Computed values

At the HSE06-D3(BJ)//r²SCAN+rVV10 level, the reaction O-H* + SiH3Me → O-SiH2Me* + H2 (SiH3Me = methylsilane) on amorphous Al2O3 surface with an OH density of 7.2 nm⁻² (1.11 nm² cell) (remark: not checked against measurements; one patch of a glass that a learned potential made; other bonds change too; the slab has a lower form) shows a reaction energy to the adsorbed products, relative to the separated reactants of -0.81 eV, a ΔE_rxn (separated reactants → separated products) of -0.67 eV and a ΔE_des (gaseous product) of 0.14 eV. At the r²SCAN+rVV10 level, the reaction Cl* + Si2H6 → SiH3* + SiH3Cl on Si(100)-2×1:Cl, with a single Cl on every dimer atom (1.18 nm² cell) (remark: not checked against measurements; the gaseous product is hardly bound there) shows a reaction energy to the adsorbed products, relative to the separated reactants of -0.19 eV. According to optB88-vdW//rev-vdW-DF2, the reaction N2H4* → 2 NH2* on Mo(110) precovered with 1.7 PhEt per nm² (1.75 nm² cell, PhEt: ethylbenzene) (remark: not checked against measurements; the search may have missed a lower arrangement of the layer) has an energy of reaction with all species adsorbed separately of -2.89 eV. According to r²SCAN+rVV10, the reaction O-H* + Hf(NO3)4 → O-Hf(NO3)3* + HNO3 on OH- and NH-terminated β-Si3N4(0001) (6.0 OH/nm², 6.0 NH/nm²) (1.50 nm² cell) (remark: not checked against measurements; the slab has a lower form) has a reaction energy to the adsorbed products, relative to the separated reactants of -0.79 eV, a ΔE_rxn (separated reactants → separated products) of 0.02 eV, a reaction energy including product desorption, relative to the separated reactants, with the surface annealed of -0.08 eV and a ΔE_des (gaseous product) of 0.80 eV. At the optB88-vdW//rev-vdW-DF2 level, the reaction chain-C6* → 2 CCC* on Rh(211) (chain-C6: a chain of bare carbon atoms) (remark: not checked against measurements) shows an energy of reaction with all species adsorbed separately of -0.09 eV. According to optB88-vdW//rev-vdW-DF2, CH3N(CH3)CHCN(CH3)CH3(ads) → CH3N(CH2)CHCN(CH3)CH3(ads) + H(ads) on the Co(0001) surface (remark: not checked against measurements) has an energy of reaction with all species adsorbed separately of -0.01 eV. According to r²SCAN+rVV10//rev-vdW-DF2, surface decomposition of SiFI3* to SiI3* + F* on the Si termination of Mo3Si(110) (remark: not checked against measurements) has an energy of reaction with all species adsorbed separately of 0.04 eV. According to ωB97M-V//r²SCAN+rVV10, the reaction Mg(C5H5)2(g) → MgC5H5* + C5H5* (dissociative adsorption; MgC5H5 goes to the N atom and C5H5 to the Ga atom) at two bonded surface atoms (bare Ga and bare N) on clean GaN (10-10) (1.32 nm² cell) (remark: not checked against measurements) has a ΔE_rxn from the separated reactants to the product, at the most favourable site found of -1.26 eV. According to rev-vdW-DF2, BHF(ads) → BF(ads) + H(ads) on the Ir(211) surface (remark: not checked against measurements) has an energy of reaction with all species adsorbed separately of -1.58 eV. According to rev-vdW-DF2, the reaction SiCl2N(C(CH3)(NCH3))(CH3)* → SiClN(C(CH3)(NCH3))(CH3)* + Cl* on Si-terminated IrSi(011) (axes b < a < c) (remark: not checked against measurements) has an energy of reaction with all species adsorbed separately of -0.74 eV. According to rev-vdW-DF2, the surface reaction H2O(ads) + Cl(ads) → HCl(ads) + OH(ads) on Al/Co-terminated CoAl(110) (remark: not checked against measurements) has an energy of reaction with all species adsorbed separately of 0.87 eV. According to rev-vdW-DF2, *CH3CH2CH2CH → *CH3CH2CH2C + *H on the N/Ti-terminated TiN(100) facet (remark: not checked against measurements) has an energy of reaction with all species adsorbed separately of 0.81 eV. At the RPBE//rev-vdW-DF2 level, CH2CHCHCCH2* -> CH2CCHCCH2* + H* on PtSi(011) with Si termination, in the b < a < c setting (remark: not checked against measurements) shows an energy of reaction with all species adsorbed separately of 0.74 eV. At the HSE06-D3(BJ)//r²SCAN+rVV10 level, the reaction CoCp(CO)2 → Co(C5H5)(CO)* + CO (CoCp(CO)2 = dicarbonyl(cyclopentadienyl)cobalt) on Cu2O(100) with bridging OH at an areal density of 5.6/nm², standing in for copper's native oxide (1.43 nm² cell) (remark: not checked against measurements; a structure isn't fully relaxed) shows a reaction energy to the adsorbed products, relative to the separated reactants of 0.40 eV, a ΔE_rxn (separated reactants → separated products) of 0.68 eV and a ΔE_des (gaseous product) of 0.28 eV. According to rev-vdW-DF2, the reaction MoOCl3* → MoCl3* + O* on Si-terminated hexagonal MoSi2(10-11) (remark: this method puts whole depositions too far uphill; the surface itself rearranges) has an energy of reaction with all species adsorbed separately of -0.17 eV. According to PBE0-D3(BJ) on r²SCAN+rVV10 geometries, the reaction Si-H + HBr → Si-Br + H2 of one molecule with one Si-H bond in a-SiCN:H (39 at.% H, Si36N22C28H54) (at one 1.49 Å bond picked as typical, with the attacked Si bonded to 2 H and 2 C, and the leaving H to 1 Si) (remark: the same calculation in r2SCAN+rVV10 missed its lab check on reaction energies; the glass is a bond-switching model) has a reaction energy E_rxn (w.r.t. the isolated molecule and bare glass, by-product outgassed, negative if downhill) of -0.89 eV. At the RPBE//rev-vdW-DF2 level, the reaction Si3H8* + Br* → SiH3SiH2SiH2* + HBr* on Si-terminated ZrSi2(021) (axes c < a < b) (remark: not checked against measurements; a pose with a barely broken bond is lower) shows an energy of reaction with all species adsorbed separately of 0.56 eV. At the HSE06-D3(BJ)//r²SCAN+rVV10 level, the reaction H* + H* → H2(g) (recombinative desorption) at the two atoms of one dimer (Si-H and Ge-H) on otherwise clean Si(001)-2×1 (2.36 nm² cell) (remark: not checked against measurements; other bonds change too; the surface rearranged as it relaxed) shows an E_rxn to fully separated products of 1.62 eV, a ΔE_rxn (adsorbed products, before desorption) of 1.51 eV and a desorption energy of the volatile product of 0.11 eV. According to RPBE//rev-vdW-DF2, surface decomposition of AlH2I* to AlHI* + H* on the Al termination of Al3Ti(110) (remark: this method puts whole depositions too far uphill) has an energy of reaction with all species adsorbed separately of 0.09 eV. At the RPBE//rev-vdW-DF2 level, the surface step CH3CNCH3(ads) → CH3NCCH2(ads) + H(ads) on CsCl-structured RuSi(110) with mixed Ru/Si termination (remark: not checked against measurements) shows an energy of reaction with all species adsorbed separately of 0.92 eV. According to r²SCAN+rVV10, the reaction O-H* + Hf(MeCp)2Me(OMe) → O-Hf(MeCp)2(OMe)* + CH4 (Hf(MeCp)2Me(OMe) = methoxo(methyl)bis(methylcyclopentadienyl)hafnium) on amorphous TiO2 surface with an OH density of 4.1 nm⁻² (1.46 nm² cell) (remark: not checked against measurements; one patch of a glass that a learned potential made) has a reaction energy to the adsorbed products, relative to the separated reactants of -3.21 eV, a ΔE_rxn (separated reactants → separated products) of -2.91 eV and a ΔE_des (gaseous product) of 0.30 eV. At the RPBE//rev-vdW-DF2 level, Nb(cyclo[CCHCHCHCH])(CO)4* → Nb(CO)4* + cyclo[CCHCHCHCH]* on Si-terminated NbSi2(10-12) (remark: this method puts whole depositions too far uphill; the surface itself rearranges) shows an energy of reaction with all species adsorbed separately of -1.13 eV. According to rev-vdW-DF2, CH3CHCHC(ads) → CH3CCHC(ads) + H(ads) on the Ni(111) surface (remark: not checked against measurements) has an energy of reaction with all species adsorbed separately of 0.01 eV. At the rev-vdW-DF2//r²SCAN+rVV10 level, the etch step CF4(g) → CF3 (on 1 Ir and 1 O) + F (on 1 Ir) (CF4 breaking its C-F bond) on bare IrO2(110) (1.20 nm² cell) (remark: not checked against measurements; its electronic state is in doubt) shows a ΔE_rxn (separated reactants → product) of -1.85 eV.